We ran HSE on tetragonal ThNCl (P4/nmm) and found that its magnetic moment is 0.00 μB/atom.
We ran r²SCAN+rVV10 on monoclinic RbNaSiO3 (P21) and found that its magnetic moment is 0.00 μB/atom.
We ran r²SCAN on ThBe2B6 (Immm) and found that its magnetic moment is 0.00 μB/atom.
We ran r²SCAN+rVV10 on Ba3Pb5S8 (Pmm2) and found that its magnetic moment is 0.00 μB/atom.
We ran GGA-PBEsol on Zr7Zn (P-6m2) and found that its magnetic moment is 0.00 μB/atom.
When rhombohedral Mg3TeO6 (R-3) is calculated with HSE, the magnetic moment is 0.00 μB/atom.
We ran r²SCAN on HfTaN3 (Pmm2) and found that its magnetic moment is 0.00 μB/atom.
When Na4BiInO6 (C2) is calculated with HSE, the magnetic moment is 0.00 μB/atom.
When tetragonal Sr2GaNbO6 (I4/mmm) is calculated with r²SCAN+rVV10, the magnetic moment is 0.00 μB/atom.
When monoclinic ScOI (P21/c) is calculated with r²SCAN, the magnetic moment is 0.00 μB/atom.
We ran GGA-PBE on tetragonal Ti2SiAs3 (P-4m2) and found that its magnetic moment is 0.00 μB/atom.
When rhombohedral MgIBr (R3m) is calculated with rev-vdW-DF2, the magnetic moment is 0.00 μB/atom.
We ran r²SCAN on NaTiNi2 (Fm-3m) and found that its magnetic moment is 0.00 μB/atom.
We ran r²SCAN+rVV10 on rhombohedral AgNbBr6 (R-3) and found that its magnetic moment is 0.00 μB/atom.
We ran r²SCAN on monoclinic ordered Hg0.5Zn0.5F2 (P2/c) and found that its magnetic moment is 0.00 μB/atom.
We ran r²SCAN+rVV10 on tetragonal La2AgN2I2 (I4/mmm) and found that its magnetic moment is 0.00 μB/atom.
When YPSe (P4/nmm) is calculated with r²SCAN, the magnetic moment is 0.00 μB/atom.
We ran r²SCAN on PdAs (P63/mmc) and found that its magnetic moment is 0.00 μB/atom.
When trigonal Ag2SnBr6 (P-31m) is calculated with r²SCAN+rVV10, the magnetic moment is 0.00 μB/atom.
When monoclinic ordered K0.5Li0.5BeF3 (P21) is calculated with r²SCAN+rVV10, the magnetic moment is 0.00 μB/atom.
We ran r²SCAN+rVV10 on Li3InO3 (P-31m) and found that its magnetic moment is 0.00 μB/atom.
We ran r²SCAN+rVV10 on cubic ordered PbTe0.75Se0.25 (Pm-3m) and found that its magnetic moment is 0.00 μB/atom.
We ran r²SCAN+D4 on trigonal Cd2SeCl2 (P3m1) and found that its magnetic moment is 0.00 μB/atom.
We ran GGA-PBEsol on NaAsF4 (C2) and found that its magnetic moment is 0.00 μB/atom.
When spinel Cd2SiO4 is calculated with r²SCAN, the magnetic moment is 0.00 μB/atom.
We ran r²SCAN on tetragonal ScNiAsH (P4/nmm) and found that its magnetic moment is 0.00 μB/atom.
When cubic Cs2Se (Fm-3m) is calculated with r²SCAN+rVV10, the magnetic moment is 0.00 μB/atom.
When tetragonal NbV2Sn (P42/mmc) is calculated with r²SCAN+rVV10, the magnetic moment is 0.00 μB/atom.
When NaIOF4 (I4) is calculated with r²SCAN, the magnetic moment is 0.00 μB/atom.
We ran r²SCAN on tetragonal Ba2TiSnO6 (P4mm) and found that its magnetic moment is 0.00 μB/atom.
When orthorhombic NaLi4LuSi2O8 (Pbcm) is calculated with r²SCAN, the magnetic moment is 0.00 μB/atom.
We ran r²SCAN on trigonal Y3ZrC2H4 (P-3m1) and found that its magnetic moment is 0.00 μB/atom.